DFT results

Compound; Symmetry; Case; expt.; Functional; Remark; Result
In3AsS3; Cm, no. 8; n-type conduction; -; r2SCAN with spin–orbit coupling; The undoped crystal's own electrons and holes change the coefficient by 10 μV/K or more up to 10¹⁸ per cm³ at 900 K, and the second set's often at heavier doping and lower temperature too. Those values hang on the gap, and on giving electrons and holes the same relaxation time. r2SCAN usually makes a gap too narrow. HSE06 gives these bands a gap of 1.25 eV; "S (600 K, doping 1e+18 cm⁻³) -345 uV/K; S (600 K, doping 1e+19 cm⁻³) -164 uV/K; S (600 K, doping 1e+20 cm⁻³) -54 uV/K"
CrNbF6; P-1, no. 2; at T = 300 K; -; r2SCAN+U; -; "κL along a 2.9 W/(m·K); κph ∥ b 2.1 W/(m·K); κL along c 3.9 W/(m·K)"
LiClO4·3H2O; P63mc, no. 186; -; refractive index = 1.4832 (hexagonal, single crystal, at 589 nm, in the basal plane, 298 K), refractive index = 1.4384 (hexagonal, single crystal, at 589 nm, along c, 298 K); r2SCAN and r2SCAN+rVV10; -; "refractive index n⊥ for polarisation normal to c 1.522; refractive index nc (E ∥ c) 1.474"
CuSeO3·2H2O; P212121; -; refractive index = 1.732 (chalcomenite, at 589 nm); r2SCAN and HSE06; -; "optical dielectric constant 2.90; ionic contribution to the dielectric constant 2.41; refractive index (RI) 1.70; optical anisotropy Δn 0.024; normal-incidence reflectance below the band gap 0.068; electronic polarisability 10.3 Å³ per formula unit"
Sr3Cr2TiO9; C2; -; -; HSE06; -; "optical dielectric constant 6.02; refractive index (RI) 2.45; optical anisotropy Δn 0.171; normal-incidence reflectance below the band gap 0.177; electronic polarisability 25.6 Å³ per formula unit"
monoclinic Ga2S3; -; at T = 600 K; -; r2SCAN; -; "κL along a 4.4 W/(m·K); κph ∥ b 3.4 W/(m·K); κL along c 4.4 W/(m·K)"
BaSiTeO6; P312; -; -; r2SCAN; -; static relative permittivity 9
18H-SiC; -; -; "SiC (6H, P63mc): refractive index = 2.68 (at 620 nm, along c, 293 K); SiC (phase not stated): refractive index = 2.68 (at 496 nm, in the basal plane)"; r2SCAN; -; "refractive index n⊥ for polarisation normal to c 2.557; refractive index nc (E ∥ c) 2.603"